Relaxed structures from a DFT study of SiFN(CH3)2 adsorbed on Si-terminated Mo5Si3(110)

They can include metastable forms and reference structures, such as a clean host or a free molecule. Learned potentials proposed many of the starting structures, and made any amorphous part.

A slab (C2FH6Mo30NSi25), relaxed in rev-vdW-DF2 with the first 21 atoms held:
65
Lattice="10.0396 0 0 -0.743 10.012 0 0 0 25" pbc="T T F"
Si 9.141 0.834 6
Si 7.344 2.503 6
Si 5.547 4.172 6
Si 3.75 5.84 6
Si 1.953 7.509 6
Si 0.156 9.178 6
Mo 6.842 0.161 7.01
Mo 1.4 1.508 7.01
Mo 3.248 3.498 7.01
Mo 7.846 4.845 7.01
Mo -0.346 6.835 7.01
Mo 4.251 8.183 7.01
Si 4.121 0.834 7.129
Si 0.527 4.172 7.129
Si 6.973 7.509 7.129
Mo 8.93 2.409 8.058
Mo 5.758 2.597 8.058
Mo 5.335 5.746 8.058
Mo 2.164 5.935 8.058
Mo 1.741 9.083 8.058
Mo 8.61 9.272 8.058
Mo 5.011 0.013 9.44
Si 0.771 0.837 9.379
Si 7.46 0.82 9.409
Mo 3.238 1.655 9.411
Mo 1.405 3.351 9.427
Si 3.868 4.172 9.38
Si 7.225 4.168 9.379
Mo -0.356 4.987 9.428
Mo 7.857 6.689 9.416
Si 0.282 7.504 9.381
Si 3.636 7.514 9.404
Mo 6.088 8.331 9.431
Mo 8.927 2.408 10.731
Mo 5.752 2.573 10.725
Mo 5.349 5.759 10.729
Mo 2.152 5.923 10.73
Mo 1.758 9.103 10.725
Mo 8.586 9.269 10.732
Mo 1.407 1.513 11.733
Mo 3.247 3.497 11.735
Mo 7.853 4.859 11.732
Mo -0.352 6.83 11.736
Si 4.085 0.874 11.786
Si 0.527 4.169 11.834
Si 6.99 7.497 11.782
Mo 4.214 8.147 11.823
Mo 6.857 0.181 11.922
Si 5.543 4.161 12.744
Si 0.153 9.174 12.744
Si 9.178 0.833 12.783
Si 7.336 2.538 12.774
Si 3.756 5.819 12.776
Si 1.937 7.519 12.769
Si 5.049 9.411 14.005
H 7.526 8.106 14.468
F 4.632 0.272 14.755
H 6.684 6.619 15.003
C 6.86 7.688 15.236
N 5.621 8.44 15.308
H 4.451 6.949 16.25
H 7.389 7.742 16.205
C 4.748 8.007 16.39
H 3.843 8.623 16.429
H 5.271 8.088 17.358

A slab (C2FH6Mo30NSi25), relaxed in rev-vdW-DF2 with the first 21 atoms held:
65
Lattice="10.0396 0 0 -0.743 10.012 0 0 0 25" pbc="T T F"
Si 9.141 0.834 6
Si 7.344 2.503 6
Si 5.547 4.172 6
Si 3.75 5.84 6
Si 1.953 7.509 6
Si 0.156 9.178 6
Mo 6.842 0.161 7.01
Mo 1.4 1.508 7.01
Mo 3.248 3.498 7.01
Mo 7.846 4.845 7.01
Mo -0.346 6.835 7.01
Mo 4.251 8.183 7.01
Si 4.121 0.834 7.129
Si 0.527 4.172 7.129
Si 6.973 7.509 7.129
Mo 8.93 2.409 8.058
Mo 5.758 2.597 8.058
Mo 5.335 5.746 8.058
Mo 2.164 5.935 8.058
Mo 1.741 9.083 8.058
Mo 8.61 9.272 8.058
Mo 5.011 0.019 9.419
Si 0.751 0.841 9.387
Si 7.481 0.842 9.386
Mo 3.237 1.65 9.42
Mo 1.403 3.35 9.433
Si 3.873 4.169 9.378
Si 7.225 4.153 9.388
Mo -0.355 4.987 9.432
Mo 7.85 6.687 9.424
Si 0.269 7.512 9.38
Si 3.622 7.518 9.382
Mo 6.092 8.328 9.416
Mo 5.34 5.782 10.714
Mo 2.143 5.921 10.735
Mo 1.769 9.094 10.715
Mo 8.938 2.412 10.822
Mo 5.719 2.585 10.752
Mo 8.594 9.254 10.754
Mo 1.501 1.53 11.717
Mo 3.226 3.487 11.729
Mo 7.864 4.908 11.733
Mo -0.373 6.813 11.736
Mo 6.798 0.111 11.769
Si 4.138 0.82 11.816
Si 0.524 4.17 11.839
Si 6.971 7.516 11.813
Mo 4.24 8.174 11.757
Si 5.55 4.258 12.713
Si 0.206 9.164 12.729
Si 9.309 0.838 12.829
Si 7.276 2.571 12.769
Si 3.731 5.841 12.768
Si 1.951 7.503 12.767
Si 7.46 0.3 14.13
H 5.032 1.721 14.608
N 7.133 2.07 14.673
H 9.128 2.644 15.127
C 5.772 2.205 15.261
H 5.513 3.268 15.373
C 8.12 2.757 15.547
F 6.758 9.495 15.531
H 7.87 3.828 15.605
H 5.763 1.719 16.25
H 8.091 2.315 16.554

A slab (C2FH6Mo30NSi25), relaxed in rev-vdW-DF2 with the first 21 atoms held:
65
Lattice="10.0396 0 0 -0.743 10.012 0 0 0 25" pbc="T T F"
Si 9.141 0.834 6
Si 7.344 2.503 6
Si 5.547 4.172 6
Si 3.75 5.84 6
Si 1.953 7.509 6
Si 0.156 9.178 6
Mo 6.842 0.161 7.01
Mo 1.4 1.508 7.01
Mo 3.248 3.498 7.01
Mo 7.846 4.845 7.01
Mo -0.346 6.835 7.01
Mo 4.251 8.183 7.01
Si 4.121 0.834 7.129
Si 0.527 4.172 7.129
Si 6.973 7.509 7.129
Mo 8.93 2.409 8.058
Mo 5.758 2.597 8.058
Mo 5.335 5.746 8.058
Mo 2.164 5.935 8.058
Mo 1.741 9.083 8.058
Mo 8.61 9.272 8.058
Mo 5.011 0.013 9.44
Si 0.771 0.837 9.379
Si 7.46 0.82 9.409
Mo 3.238 1.655 9.411
Mo 1.405 3.351 9.427
Si 3.868 4.172 9.38
Si 7.225 4.168 9.379
Mo -0.356 4.987 9.428
Mo 7.857 6.69 9.416
Si 0.282 7.504 9.381
Si 3.636 7.514 9.405
Mo 6.088 8.331 9.431
Mo 8.927 2.408 10.731
Mo 5.752 2.573 10.725
Mo 5.349 5.759 10.729
Mo 2.152 5.924 10.731
Mo 1.758 9.103 10.725
Mo 8.586 9.269 10.732
Mo 1.407 1.513 11.733
Mo 3.247 3.496 11.735
Mo 7.852 4.859 11.732
Mo -0.352 6.83 11.736
Si 4.084 0.874 11.786
Si 0.527 4.169 11.835
Si 6.99 7.497 11.782
Mo 4.214 8.148 11.824
Mo 6.857 0.181 11.922
Si 5.543 4.161 12.744
Si 0.153 9.174 12.744
Si 9.178 0.833 12.783
Si 7.336 2.538 12.774
Si 3.756 5.819 12.776
Si 1.937 7.519 12.769
Si 5.046 9.415 14.006
H 7.509 8.082 14.469
F 4.631 0.284 14.75
H 6.649 6.611 15.02
C 6.84 7.68 15.243
N 5.611 8.448 15.314
H 7.374 7.735 16.209
H 4.43 6.983 16.282
C 4.74 8.04 16.407
H 3.843 8.667 16.445
H 5.271 8.125 17.371

A slab (C2FH6Mo30NSi25), relaxed in rev-vdW-DF2 with the first 21 atoms held:
65
Lattice="10.0396 0 0 -0.743 10.012 0 0 0 25" pbc="T T F"
Si 9.141 0.834 6
Si 7.344 2.503 6
Si 5.547 4.172 6
Si 3.75 5.84 6
Si 1.953 7.509 6
Si 0.156 9.178 6
Mo 6.842 0.161 7.01
Mo 1.4 1.508 7.01
Mo 3.248 3.498 7.01
Mo 7.846 4.845 7.01
Mo -0.346 6.835 7.01
Mo 4.251 8.183 7.01
Si 4.121 0.834 7.129
Si 0.527 4.172 7.129
Si 6.973 7.509 7.129
Mo 8.93 2.409 8.058
Mo 5.758 2.597 8.058
Mo 5.335 5.746 8.058
Mo 2.164 5.935 8.058
Mo 1.741 9.083 8.058
Mo 8.61 9.272 8.058
Si 0.774 0.832 9.373
Si 7.461 0.819 9.366
Mo 3.227 1.659 9.42
Mo 1.403 3.349 9.422
Si 3.87 4.175 9.375
Si 7.213 4.179 9.373
Mo -0.362 4.993 9.427
Mo 7.845 6.692 9.425
Si 0.273 7.512 9.371
Si 3.639 7.525 9.411
Mo 6.074 8.333 9.442
Mo 4.995 0.024 9.515
Mo 8.927 2.411 10.702
Mo 5.73 2.574 10.707
Mo 2.151 5.916 10.692
Mo 1.772 9.082 10.734
Mo 8.593 9.272 10.731
Mo 5.313 5.775 10.752
Mo 1.38 1.506 11.725
Mo 3.226 3.476 11.718
Mo 7.833 4.859 11.721
Mo -0.4 6.812 11.711
Mo 6.921 0.209 11.813
Si 0.521 4.163 11.828
Si 6.955 7.519 11.797
Si 4.036 0.854 11.886
Mo 4.203 8.115 11.978
Si 7.373 2.561 12.742
Si 5.537 4.144 12.73
Si 1.852 7.423 12.717
Si 0.15 9.154 12.733
Si 9.191 0.852 12.812
Si 3.682 5.749 12.801
Si 5.573 0.192 13.77
H 6.464 7.963 14.444
N 4.424 8.582 14.387
H 2.428 9.14 14.889
F 5.246 1.189 15.012
C 5.537 7.833 15.019
H 5.29 6.759 15.05
C 3.252 8.534 15.291
H 2.908 7.494 15.411
H 5.697 8.194 16.05
H 3.531 8.934 16.28

A slab (C2FH6Mo30NSi25), relaxed in rev-vdW-DF2 with the first 21 atoms held:
65
Lattice="10.0396 0 0 -0.743 10.012 0 0 0 25" pbc="T T F"
Si 9.141 0.834 6
Si 7.344 2.503 6
Si 5.547 4.172 6
Si 3.75 5.84 6
Si 1.953 7.509 6
Si 0.156 9.178 6
Mo 6.842 0.161 7.01
Mo 1.4 1.508 7.01
Mo 3.248 3.498 7.01
Mo 7.846 4.845 7.01
Mo -0.346 6.835 7.01
Mo 4.251 8.183 7.01
Si 4.121 0.834 7.129
Si 0.527 4.172 7.129
Si 6.973 7.509 7.129
Mo 8.93 2.409 8.058
Mo 5.758 2.597 8.058
Mo 5.335 5.746 8.058
Mo 2.164 5.935 8.058
Mo 1.741 9.083 8.058
Mo 8.61 9.272 8.058
Mo 5.006 0.014 9.41
Si 0.779 0.845 9.405
Si 7.469 0.829 9.38
Mo 3.237 1.661 9.44
Mo 1.412 3.351 9.431
Si 3.86 4.163 9.409
Si 7.216 4.176 9.379
Mo -0.356 4.993 9.416
Mo 7.851 6.689 9.428
Si 0.274 7.511 9.381
Si 3.629 7.505 9.379
Mo 6.089 8.324 9.427
Mo 8.942 2.423 10.729
Mo 5.734 2.589 10.725
Mo 5.335 5.743 10.731
Mo 2.163 5.911 10.732
Mo 1.759 9.101 10.725
Mo 8.599 9.259 10.73
Mo 6.841 0.159 11.735
Mo 7.859 4.853 11.733
Mo -0.351 6.829 11.736
Mo 4.256 8.19 11.733
Si 4.164 0.8 11.785
Mo 1.368 1.468 11.824
Si 0.514 4.188 11.782
Si 6.97 7.508 11.834
Mo 3.267 3.514 11.922
Si 7.334 2.498 12.744
Si 1.949 7.506 12.744
Si 9.119 0.839 12.776
Si 5.582 4.166 12.774
Si 3.746 5.876 12.783
Si 0.167 9.163 12.769
Si 2.574 2.389 14.005
H 1.05 4.738 14.471
F 3.543 1.302 14.747
H 9.693 3.761 15.021
C 0.703 4.039 15.245
N 1.568 2.876 15.315
H 0.714 4.574 16.211
H 0.203 1.58 16.284
H 1.929 1.131 16.445
C 1.231 1.975 16.409
H 1.274 2.51 17.372
